Simulation summary

DFT-PBEsol gives zinc substituting for palladium (ZnPd) in tetragonal Pd-Ni-Sn compound PdNi₂Sn (P4/mmm, tetragonal) (1 in every 8 substituted) a substitution energy of 0.3 eV.
DFT-PBEsol gives hafnium substituting for calcium (HfCa) in monoclinic Ca-Ru-Zn compound CaRuZn (C2/m, monoclinic) (1 in every 12 substituted) a density of states within about 0.4 eV of the Fermi level of 0.661 states/eV per atom.
rVV10 predicts that the neutral oxygen interstitial (Oᵢ) in trigonal Zr₃SSe₅ (P3m1, trigonal) (36-atom cell, chemical potentials of the pure elements) has a formation energy of -1.8 eV.
DFT-HSE06 gives tetragonal V-Au compound V₈Au(1 0 1) (I4/mmm, tetragonal) (film 5.8 angstroms in thickness) a density of states within about 0.2 eV of the Fermi level of 0.804 states/eV per atom.
rVV10 gives bismuth substituting for rhenium (BiRe) (next to 4 S and 2 Se) in orthorhombic MoReS₃Se (Pmm2, orthorhombic) (1 in every 4 substituted) a density of states within about 0.4 eV of the Fermi level of 0.454 states/eV per atom.
vdW-DF-cx predicts that tantalum substituting for tungsten (TaW) (site 1 of 2) in monoclinic W₃O₈ (tungsten oxide) (P2/c, monoclinic) (1 in every 12 substituted) has a density of states within about 0.4 eV of the Fermi level of 0.383 states/eV per atom.
DFT-PBEsol predicts that trigonal Ti-Ta-Ru-Al compound Ti₂TaRu₆Al₃(101̄0) (P3̄m1, trigonal) (film 7.4 angstroms in thickness) has a density of states within about 0.2 eV of the Fermi level of 0.742 states/eV per atom.
DFT-r2SCAN predicts that tetragonal Fe-Co-Pt-Ni compound FeCo₂Pt₅Ni₂(1 1 0) (P4/mmm, tetragonal) (film 7.6 angstroms in thickness) has a density of states within about 0.2 eV of the Fermi level of 0.897 states/eV per atom, a spin polarisation near the Fermi level of -57.23 % and a largest spin moment on one atom of 3.436 μB.
rVV10 gives P substituting for Se (site 3 of 4) in TaMo3Se8 (Pmm2) (1 in 16) (remark: doubtful: the cells may differ in a second way, such as a distortion that only some of them made, so their differences needn't come from the stated change) a substitution energy of 1.1 eV.
DFT-PBEsol gives Al substituting for Ga in Ca6MgGa (C2/m) (1 in 4) a lattice constant a of 7.574 Å, a lattice constant b of 7.578 Å, a lattice constant c of 10.06 Å, a mean distance from the doped site to its 8 nearest neighbours of 3.291 Å and a change in volume per atom of 0.306 %.
DFT (LDA) gives germanium substituting for oxygen (GeO) in alpha-lithium oxide (1 in every 16 substituted) (remark: doubtful: it includes the strain energy of another functional's geometry) a substitution energy of 10.5 eV.
DFT-PBEsol predicts that a slab cut parallel to the (0001) plane of Hf-Pd compound HfPd₃ (~12 Å thick, outermost Pd replaced by Pt) has a density of states within about 0.2 eV of the Fermi level of 0.265 states/eV per atom.
M05-2X predicts that sulfur substituting for oxygen (SO) in rhombohedral Rb₃WO₃F₃ (R3, rhombohedral) (1 in every 9 substituted) has a theoretical widest gap near the Fermi level of 6.914 eV and a theoretical gap between filled and empty levels of 6.914 eV.
DFT-PBEsol predicts that a neutral O interstitial in WMo8 (I4/mmm) (27-atom cell) has a density of states within about 0.4 eV of the Fermi level of 0.654 states/eV per atom.
DFT-r2SCAN predicts that orthorhombic Ag₂HgGeSe₂Te₂(1 1 0) (Fmm2, orthorhombic) (film 15.3 angstroms in thickness) has a theoretical band gap of 0.9 eV.
r²SCAN+D3(BJ) predicts that hexagonal Ti₄AlSiN₂(112̄0) (P6̄m2, hexagonal) (film 7.4 angstroms in thickness) has a density of states within about 0.2 eV of the Fermi level of 0.585 states/eV per atom.
PET-OMat-S (machine-learned potential) gives tetragonal Zn₂SnSiAs₄ (I4̄2m, tetragonal) an elastic constant C44 of 45.11 GPa, a Poisson's ratio (Hill average) of 0.258, a longitudinal speed of sound in a polycrystal of 4.576 km/s, a transverse speed of sound in a polycrystal of 2.614 km/s and an elastic Debye temperature of 299.2 K.
DFT-HSE06 predicts that a (1 0 0)-oriented surface of monoclinic Ti₃InN (titanium indium nitride) (C2/m, monoclinic) (film 13.3 angstroms in thickness) has a density of states within about 0.2 eV of the Fermi level of 0.545 states/eV per atom.
MS0 predicts that trigonal Pb₂SnSeTe₂(112̄0) (P3m1, trigonal) (film 4.4 angstroms in thickness) (remark: doubtful: it includes the strain energy of another functional's geometry) has a surface energy of 0.2 J/m2.
DFT-HSE06 predicts that cadmium substituting for indium (CdIn) in orthorhombic Sc₃InO₂ (scandium indium oxide) (Pmmn, orthorhombic) (1 in every 4 substituted) has a substitution energy of 0.4 eV.
DFT-PBEsol gives cadmium substituting for silver (CdAg) in orthorhombic PtAgF₄ (platinum silver fluoride) (Fmmm, orthorhombic) (1 in every 4 substituted) a density of states within about 0.4 eV of the Fermi level of 0.924 states/eV per atom.
DFT-r2SCAN gives monoclinic Nb₃ReSe₈ (niobium rhenium selenide) (Cm, monoclinic) a density of states within about 0.4 eV of the Fermi level of 0.271 states/eV per atom, a spin polarisation near the Fermi level of -25.57 % and a largest spin moment on one atom of 0.533 μB.
DFT-HSE06 predicts that trigonal SrNi₂F₆ (strontium nickel fluoride) (P3̄1m, trigonal) has a formation energy of -3.0 eV/atom.
HSE12s gives a (1 0 0)-oriented surface of orthorhombic Ca₂Pt₂Ge (calcium platinum germanide) (Fdd2, orthorhombic) (film 9.7 angstroms in thickness) a work function of 3.5 eV.
HSE06+D3(BJ) gives copper substituting for tantalum (CuTa) (site 2 of 2) in 4Hb-tantalum diselenide (P6₃/mmc, hexagonal) (1 in every 12 substituted) a substitution energy of 4.0 eV.
EV93 predicts that the (11-20) surface of HgSbP (P3m1) (9.6 Å film) has an electron affinity of 3.5 eV.
DFT-PBEsol gives a (112̄0)-oriented surface of rhombohedral Ba₃As (barium arsenide) (R3̄m, rhombohedral) (film 9.2 angstroms in thickness) a work function of 2.3 eV.
r²SCAN+rVV10 gives orthorhombic Sc-Ni-Zn compound Sc₆NiZn₅(0 1 0) (Cmmm, orthorhombic) (film 20.8 angstroms in thickness) a surface energy of 1.6 J/m2.
DFT-r2SCAN gives titanium substituting for hafnium (TiHf) (site 2 of 2) in hexagonal BaHf₃N₄ (barium hafnium nitride) (P6₃/mmc, hexagonal) (1 in every 18 substituted) a density of states within about 0.4 eV of the Fermi level of 0.271 states/eV per atom.
r²SCAN+rVV10 gives clinopyroxene cobalt metagermanate(0 0 1) (film 9.9 angstroms in thickness) a largest spin moment on one atom of 2.645 μB.
HSE12s gives a (1 1 0)-oriented surface of tetragonal SrAu₂Ge₂ (strontium gold germanide) (P4/nmm, tetragonal) (film 6.7 angstroms in thickness) a work function of 4.0 eV.
DFT-r2SCAN gives monoclinic La₆NSe₃S₂(0 1 0) (C2/m, monoclinic) (film 18.4 angstroms in thickness) a surface energy of 0.9 J/m2.